Simulation summary

r²SCAN predicts that F<sub>O</sub>-V<sub>O</sub> in α-quartz germania in P3<sub>1</sub>21 (charge +1, atom: F with 1 Ge at 1.74 Å, part of the defect) has a Bader charge of F (ground state) of -0.72 e. PBEsol on HSE06 geometries gives Ru on Al's site in wurtzite AlN in P63mc (charge -2, spin 3/2, about C3v symmetry, nucleus: Al with 4 N at 1.81 to 1.92 Å, 3.1 Å from the atom with the most spin, mean of 6 alike) (remark: the isotropic part lacks core polarization) an isotropic ²⁷Al hyperfine coupling a of 0.11 MHz and an axial ²⁷Al hyperfine coupling b (A∥ = a + 2b) of 0.59 MHz. B3LYP-D4/C-PCM predicts that the first transition state in the aqueous cleavage of the Si-As bond of SiH2(OH)-AsH2 (a cluster model of arsenic-doped silicon) by NH2O⁻ (3 further explicit waters, etchant at 1 mol/L, associative path; at this point: Si-O forms) has a Si-As distance (bond to the leaving group) of 2.383 Å, a magnitude of the imaginary frequency of 100 cm-1, a Si-O distance (forming bond) of 2.429 Å and an angle between the forming bond and the bond to the leaving group of 78 degrees. RPBE//rev-vdW-DF2 predicts that *CH<sub>3</sub>NH<sub>2</sub> → *CH<sub>3</sub> + *NH<sub>2</sub> on the Al-terminated (10-11) facet of Ni<sub>2</sub>Al<sub>3</sub> (remark: not checked against measurements) has a reaction energy (each species adsorbed separately) of -1.55 eV. harmonic transition-state theory on optB88-vdW//rev-vdW-DF2 predicts that *CH<sub>2</sub>OH → *CH<sub>2</sub> + *OH on the Al-terminated (100) facet of NiAl (remark: the same calculation in rev-vdW-DF2 missed its lab check on barriers) has a log10 of the forward rate constant in s⁻¹ (200 °C) of 9.6, a log10 of the forward rate constant in s⁻¹ (300 °C) of 10.4, a log10 of the forward rate constant in s⁻¹ (400 °C) of 10.9 and a log10 of the backward rate constant in s⁻¹ (300 °C, per site at unit coverages) of -7.1. optB88-vdW on rev-vdW-DF2 geometries predicts that an ordered monolayer of the carboxylic acid C5H10O2 (R-COOH → RCOO* + ½ H2, R = butyl) on clean palladium (111) surface (remark: not checked against measurements; r2SCAN+rVV10's magnetism here may be an artefact; a small difference, which magnifies errors) has a reaction energy per added molecule (on going from 3.81 to 4.36 per nm², negative if favourable) of -1.0 eV and a reaction energy per added molecule (on going from 4.36 to 5.09 per nm², negative if favourable) of -0.2 eV. HSE06 predicts that near-interface V_Al, Si<sub>3</sub>N<sub>4</sub> on the polar faces of Al<sub>0.25</sub>Ga<sub>0.75</sub>N (d = 3.9 Å from interface 2 into Al<sub>0.25</sub>Ga<sub>0.75</sub>N, (000-1) N-face of Al<sub>0.25</sub>Ga<sub>0.75</sub>N abutting Si<sub>3</sub>N<sub>4</sub>, NN: 4 N) (remark: one site in one model; this method missed its lab check) has a vertical level above valence band of Al0.25Ga0.75N (charge +1 to 0) of 1.64 eV, a relaxation energy after the vertical transition (charge +1 to 0) of 0.57 eV, a vertical level above valence band of Al0.25Ga0.75N (charge 0 to +1) of 0.54 eV, a relaxation energy after the vertical transition (charge 0 to +1) of 0.53 eV and a mass-weighted displacement ΔQ between the charge states (+1/0) of 1.8 amu^½ Å. DD-r²SCAN predicts that V<sub>In</sub>-V<sub>O</sub> in bixbyite indium(III) oxide (In site, CN = 6 (O), d<sub>avg</sub> = 2.19 Å, M = 2 μB (q = +3), 1 μB (q = +2)) (remark: the same atoms are lower as another defect) has a mass-weighted displacement ΔQ between the charge states (+3/+2) of 2.98 amu^½ Å and a largest displacement of an atom between the charge states (+3/+2) of 0.17 Å. r²SCAN on HSE06 geometries gives N<sub>O</sub>-N<sub>O</sub> in magnesia (MgO) (charge +2, spin 1, about D2h symmetry, nucleus: O with 6 Mg at 2.09 to 2.17 Å, 2.72 Å from the atom with the most spin, mean of 4 alike) a quadrupole coupling eQVzz/h of ¹⁷O of 1.25 MHz and a net spin on the atom (in its Voronoi cell) of 0.017 electrons. HSE06 gives Os on Mo's site in free-standing monolayer 2H-MoSe2 (remark: a charge is only barely stable; such values missed their lab check) a transition level above valence band (0/-1) of 1.86 eV, a transition level below conduction band (0/-1) of 0.12 eV and a transition level relative to the vacuum level (0/-1) of -3.87 eV. r²SCAN on HSE06 geometries predicts that Ag<sub>Zn</sub>-Na<sub>Zn</sub> in zinc(II) oxide (ZnO) (charge 0, spin 1, about Cs symmetry, nucleus: O with 2 Zn at 1.95 Å, 1 Ag at 2.06 Å and 1 Na at 2.24 Å, 2.06 Å from the atom with the most spin) has a quadrupole coupling eQVzz/h of ¹⁷O of -6.37 MHz and a net spin on the atom (in its Voronoi cell) of 0.359 electrons. r²SCAN predicts that a Zn atom (bonded to 4 O; 3.88 Å from the defect) at an O vacancy (charge 0; the missing O was bonded to 1 Ga and 2 Zn; nearest metals Ga at 1.4 Å, Zn at 1.5 Å, Zn at 2.1 Å, Zn at 3.1 Å and In at 3.5 Å) in a-InGaZnO (In:Ga:Zn = 2:1:3) (remark: such values missed their lab check; a learned potential made the glass) has a quadrupole coupling C_Q of ⁶⁷Zn of 13.7 MHz and a field-gradient asymmetry η of 0.77.